DFT results

formula; system; functional; remark; electron affinity [eV]
WSSe; two-dimensional crystal, isotropic in-plane strain of +0.75%; DFT-PBEsol; doubtful; 4.12